## Cs2AuMnBr6(100) slab (I4/mmm), d_slab = 15.4 Å
DFT-r2SCAN results
surface energy γ: 0.13 J/m^2

## Na2TiO3(001) slab (C2/c), d_slab = 10.0 Å
LAK results
remark: doubtful: it includes the strain energy of another functional's geometry
surface energy γ: 1.17 J/m^2

## MoB-type tungsten monoboride(100) slab, d_slab = 7.8 Å
PET-MAD-S 1.6 (machine-learned potential) results
surface energy γ: 3.74 J/m^2

## Ruddlesden–Popper NaLaTiO4(100) slab, d_slab = 9.4 Å
mBEEF results
remark: doubtful: it includes the strain energy of another functional's geometry
surface energy γ: 0.84 J/m^2